Calculated properties

3C-SiC in F-43m, Fe on C's site, charge +2, 2 unpaired electrons, Fe relaxed off the site, like an interstitial beside a vacancy, no free-carrier scattering / HSE06 (partly with r2SCAN force constants) + T-matrix and Boltzmann transport (remark: the same calculation in r2SCAN missed its lab check on dopants that give free carriers; the defect's scattering is probably a little low; leaves out scattering by the defect's spin or reorientation; may not be converged in the phonon mesh; from a small supercell, whose images affect the defect strongly) / critical defect density n_c for a 10% loss of lattice thermal conductivity (LTC) at 300 K 1.9e+18 cm⁻³ / critical defect density n_c for a 50% loss of lattice thermal conductivity (LTC) at 300 K 3.9e+19 cm⁻³